Computed values

With r2SCAN+U, we obtain for groatite (NaCaMn2(HPO4)2(PO4)) a manganese 3d occupation number per atom of 5.2, a centroid of the occupied Mn 3d PDOS (E_VBM = 0) of -2.08 eV, a hydrogen 1s occupation number per atom of 0.4, a centroid of the occupied H 1s PDOS (E_VBM = 0) of -9.26 eV, a phosphorus 3p occupation number per atom of 1.1 and a centroid of the occupied P 3p PDOS (E_VBM = 0) of -6.36 eV.

With r2SCAN+rVV10 shifted to the HSE06 gap, we obtain for Ag2TeO3 (C2/m, monoclinic) a nb(589 nm) of 2.13, a n(589 nm) at 14° from c of 2.14 and a refractive index at 589 nm in a direction 17° from the a axis of 2.17.

Calculations on Ba2RuAgN (P4/mmm, tetragonal) with r2SCAN+rVV10 yield a shortest Ru–N bond length of 1.89 Å, a shortest Ba–N bond length of 2.87 Å and a shortest Ba–Ag bond length of 3.44 Å.

Calculations on C15H12N2OS (P-1, triclinic) with r2SCAN+rVV10 yield an electron band mass of 5.60 m0.

With r2SCAN+rVV10, we obtain for HgZn2Te3 (Cc, monoclinic) an energy separation ΔE to the next valence band of 0.00 eV.

Calculations on Sr2ZrRuO6 (Fm-3m, cubic) with r2SCAN meta-GGA yield a saturation magnetization of 0.18 T and a spin polarization ratio at the Fermi level of -100 %.

Calculations on Tl2RuBr2F4 (P-1) with r2SCAN meta-GGA yield a largest sphere-integrated spin magnetic moment of 1.12 Bohr magnetons.

With r2SCAN+rVV10, we obtain for TlInGa2I4 (P2/m, monoclinic) a principal EFG component Vzz at the Tl site of -2.21 ×10²¹ V/m², a ηQ(Tl) of 0.08, a principal EFG component Vzz at the In site of -0.86 ×10²¹ V/m², a ηQ(In) of 0.11, a magnitude of CQ(In) of 16.1 MHz and a highest In NQR frequency of 2.68 MHz.

With r2SCAN meta-GGA, we obtain for CaMg3In9 (C2/m) an interband contribution to ε2 at 3 eV of 7.1 and an interband contribution to ε2 at 5 eV of 1.5.

Calculations on ZrPdAg (P63/mmc) with r2SCAN meta-GGA yield a mean net atomic charge of Zr from Bader analysis of 1.70 e, a mean net atomic charge of Pd from Bader analysis of -1.23 e and a mean net atomic charge of Ag from Bader analysis of -0.48 e.

Calculations on WRu3 (P63/mmc) with r2SCAN meta-GGA yield a principal EFG component Vzz at the W site of -7.41 ×10²¹ V/m², a ηQ(W) of 0.00, a principal EFG component Vzz at the Ru site of -2.33 ×10²¹ V/m², a ηQ(Ru) of 0.41, a magnitude of CQ(Ru) of 25.9 MHz and a highest Ru NQR frequency of 7.53 MHz.

Calculations on Sr2ZnPtO6 (C2/m, monoclinic) with r2SCAN meta-GGA yield a zinc 3d occupation number per atom of 9.9, a centroid of the occupied Zn 3d PDOS (EF = 0) of -4.87 eV, a platinum 5d occupation number per atom of 7.1, a centroid of the occupied Pt 5d PDOS (EF = 0) of -5.19 eV, an oxygen 2p occupation number per atom of 5.1 and a centroid of the occupied O 2p PDOS (EF = 0) of -2.58 eV.

Calculations on Ca2Cu3Ga4Si (P-4m2, tetragonal) with r2SCAN meta-GGA yield a mean net atomic charge of Ca from Bader analysis of 1.39 e, a mean net atomic charge of Cu from Bader analysis of -0.51 e, a mean net atomic charge of Ga from Bader analysis of -0.20 e and a mean net atomic charge of Si from Bader analysis of -0.44 e.

Calculations on MnAu3 (I4/mmm, tetragonal) with r2SCAN meta-GGA (remark: metallic, and in good metals electrons carry most of the heat) yield a B/G of 4.58, a speed of longitudinal sound waves of 3.38 km/s, a shear-wave speed cs of 1.39 km/s, a mean sound velocity vm of 1.57 km/s, a Debye temperature of 182 K and a minimum lattice thermal conductivity of 0.52 W/(m·K).

With r2SCAN meta-GGA, we obtain for MnNi4Pt (Cmmm, orthorhombic) a ħω_p (intraband, unscreened) of 5.53 eV, a localized surface plasmon resonance quality factor −ε1/ε2 at 633 nm of 0.41, an absorptance averaged over the solar spectrum in the opaque limit of 34 %, a VLT (10 nm film) of 20 %, a bandwidth of hyperbolic dispersion of 0.00 eV and a mean ε2 over 800–2500 nm (interband only, no Drude term) of 40.

With r2SCAN meta-GGA, we obtain for Y3CS2 (C2/m) a Fermi-level density of states of 0.26 per eV per atom.

Calculations on Bi6O7Cl3F (Pnma) with r2SCAN meta-GGA yield an electron density-of-states effective mass of 1.4 m0, an effective DOS Nc (T = 300 K) of 4.2e+19 cm^-3, a gap to the next-higher conduction band of 0.00 eV, an effective mass of holes of 3.4 m0, a hole DOS mass mdh of 4.6 m0 and an effective DOS Nv (T = 300 K) of 2.4e+20 cm^-3.

With r2SCAN meta-GGA, we obtain for TiNi2Zn3 (Fd-3m, cubic) a shear modulus of elasticity of 46.7 GPa, an E of 125 GPa, a negative ratio of transverse to axial strain of 0.34, a density of 7.45 g/cm^3, a B of 128 GPa and a universal anisotropy factor AU of 0.01.

Calculations on C7H17NO2Si (P21, monoclinic) with r2SCAN+rVV10 yield an enthalpy of formation of -0.35 eV atom⁻¹.

With r2SCAN meta-GGA, we obtain for In6Ge2IrO8 (Fm-3m, cubic) (remark: metallic, and in good metals electrons carry most of the heat) a B/G of 2.79, a speed of longitudinal sound waves of 4.95 km/s, a shear-wave speed cs of 2.44 km/s, a mean sound velocity vm of 2.74 km/s, a Debye temperature of 329 K and a minimum lattice thermal conductivity of 0.89 W/(m·K).

With r2SCAN meta-GGA, we obtain for Nd2InGe2 (P4/mbm, tetragonal) a mean Nd Bader volume of 21.7 Å^3, a mean In Bader volume of 28.7 Å^3 and a mean Ge Bader volume of 26.0 Å^3.

Calculations on TaNbMoCr (F-43m) with r2SCAN meta-GGA yield an interband contribution to ε2 at 3 eV of 23 and an interband contribution to ε2 at 5 eV of 16.

Calculations on TaVRh (P4mm, tetragonal) with r2SCAN meta-GGA yield a maximum ρλ over the transport axes of 55.9 ×10⁻¹⁶ Ω m².

Calculations on Rh4IrPt7 (P-3m1, trigonal) with r2SCAN meta-GGA yield a shear modulus of elasticity of 99.4 GPa, an E of 267 GPa, a negative ratio of transverse to axial strain of 0.34, a density of 18.6 g/cm^3, a B of 284 GPa and a universal anisotropy factor AU of 0.25.

With r2SCAN+rVV10, we obtain for C10H18O6 (P21/c, monoclinic) a stiffness coefficient c46 of -2.2 GPa.

With r2SCAN meta-GGA, we obtain for LaMg2Si2 (I4/mmm, tetragonal) a La 5d projected DOS at the Fermi level (states/eV per La atom) of 0.87, a La 4f projected DOS at the Fermi level (states/eV per La atom) of 0.11 and a Si 3p projected DOS at the Fermi level (states/eV per Si atom) of 0.32.

Calculations on Ba2Mg7H18 (P-1, triclinic) with r2SCAN shifted to the HSE06 gap yield a refractive index in the long-wavelength limit of 1.92, a high-frequency dielectric constant of 3.68, a refractive index at 589 nm of 1.98, a birefringence in the long-wavelength limit of 0.013, a Δn at 589 nm of 0.014 and an Abbe number of 22.

With r2SCAN meta-GGA, we obtain for LaCoGaN (P4/nmm, tetragonal) a principal EFG component Vzz at the La site of 1.23 ×10²¹ V/m², a ηQ(La) of 0.00, a magnitude of CQ(La) of 6.15 MHz, a highest La NQR frequency of 1.32 MHz, a principal EFG component Vzz at the Co site of 1.76 ×10²¹ V/m² and a ηQ(Co) of 0.00.

Calculations on ScNiRuP2 (I-4m2, tetragonal) with r2SCAN meta-GGA yield a reflectivity at 450 nm of 49 %, a reflectivity at 550 nm of 48 %, a reflectivity at 633 nm of 52 % and a reflectivity at 650 nm of 53 %.

Calculations on Y4Pd2Ag (R-3m, rhombohedral) with r2SCAN meta-GGA yield a shortest Y–Pd bond length of 2.95 Å and a shortest Y–Ag bond length of 3.07 Å.

Calculations on C16H12N6S4Zn (P-1, triclinic) with r2SCAN+rVV10 yield a mean atomic volume of 12.1 Å³ per atom.

Calculations on LaCuZn4 (P-6m2) with r2SCAN meta-GGA yield a Fermi-level density of states of 0.41 per eV per atom.